Formula  System  Theory  Remark  Result
gas-phase dissociative electron attachment e⁻ + Ir(CO)(CNMe) → Ir(CNMe)⁻ + CO  CNMe: methyl isocyanide  CCSD(T)//ωB97X-D3(BJ)  not checked against measurements; includes a large, rough spin-orbit shift  thermochemical onset at 0 K 1.09 eV
one Ti atom on free-standing monolayer 1H-WSe2 with a vacancy of one W and three of its Se neighbours (cut from the upper face)  where it lands from below  r2SCAN+rVV10  this method missed its lab check  out-of-plane position relative to the sheet centre plane -0.20 angstrom
w-Al0.75Sc0.25N with mutually compensating cation and nitrogen vacancies (4.17% and 4.17% of the respective sublattices)  relaxed lattice parameters and positions (zero stress), one Al34Sc12N46 SQS, no configurational averaging  r2SCAN+rVV10  this method missed its lab check  ε∞ (E ⊥ c) 4.81; out-of-plane optical dielectric constant (parallel to c) 4.98
gaseous Ga(mmp)  mmp: 1-methoxy-2-methyl-2-propoxo  PBE0-D3(BJ)  -  shortest Ga-O bond length (center to ligand) 1.841 angstrom; maximum centre–ligand Ga–O bond distance 2.495 angstrom; q(Ga) of the central atom, IAO 0.39 e; net atomic charge of the central gallium atom by Bader partitioning 0.69 e
low-density amorphous structure of InGaZnO4 at 5.24 grams per cubic centimetre  O atom (bonded to 2 In, 1 Ga and 1 Zn; 3.41 Å from the defect) at interstitial H (charge +1; as a hydroxyl; nearest metals Ga at 2.4 Å, Zn at 2.5 Å, In at 2.9 Å, Zn at 2.9 Å and Zn at 3.0 Å)  r²SCAN  such values missed their lab check; a learned potential made the glass; includes a lasting rearrangement of the glass  ¹⁷O quadrupolar coupling constant C_Q 2.08 MHz; EFG asymmetry parameter η 0.78
Ru(0001) with 4.0×10¹⁴ Cl/cm² on its terrace  etch step *RuO + *Cl → RuOCl(g) (the Ru is an adatom, and takes Cl from the terrace), 1.01 nm² supercell  RPBE//r2SCAN+rVV10  not checked against measurements; a structure isn't fully relaxed  reaction energy with the product kept adsorbed in its lowest-energy geometry found -0.27 eV
pristine rutile SnO2(110)  reaction Sn* + NbF5(g) → [1 Nb in Sn's place, with 1 F adsorbed]* + SnF4(g) at a top Sn atom (originally bonded to 5 O), 1.29 nm² supercell  RPBE//r2SCAN+rVV10  not checked against measurements; sensitive to the slab's thickness  calculated reaction energy of the conversion reaction 0.69 eV
wurtzite Al0.67Sc0.33N with Ca on 6.25% of the cation sites and compensating vacancies on 2.08% of the N sites  stress-free, one quasi-random Al29Sc16Ca3N47 cell, single domain  LDA  not checked against measurements  elastic constant C11 258 GPa; elastic constant C12 141 GPa; elastic constant C13 130 GPa; elastic constant C33 187 GPa; elastic constant C44 92 GPa
reaction SiCl(g) → Si(g) + Cl(g)  -  CCSD(T)//ωB97X-D3(BJ)  not checked against measurements  D_0 4.32 eV
A-La2O3  N atom occupying an O lattice site, lowest-energy configuration for each charge state  DD-r2SCAN  not checked against measurements  Ω_rel for q = -1 with EF at the valence-band maximum 3.0 Å^3; ΔV_rel (q = -1, EF = EC) 2.5 Å^3; formation energy shift per percent of tensile biaxial (001) strain, q = -1, at EF = EV -79 meV/%; rate of change of formation energy with axial tensile strain, stress applied along [100] only, charge -1, electron chemical potential at the valence band maximum -15 meV/%
the Σ11 (554)/(-1-18)[1-10] asymmetric tilt grain boundary in fcc Al  -  GGA-PBEsol  the same calculation in r2SCAN missed its lab check  specific grain boundary energy 0.397 J/m2
Pb adatom on freestanding h-BN monolayer with a one-ring, six-atom pore, 6 rim atoms each bonded to one H  -  RPBE on r2SCAN+rVV10 geometries  the same calculation in r2SCAN+rVV10 missed its lab check  binding energy at the most stable site, relative to the free atom (positive = bound) 0.14 eV; ETS − E_free atom for penetration through the sheet 1.15 eV; energy of the most strongly bound site measured from the adatom state on the pristine sheet -0.12 eV; energy relative to an adatom on the pristine sheet at the transition state for passing through 1.17 eV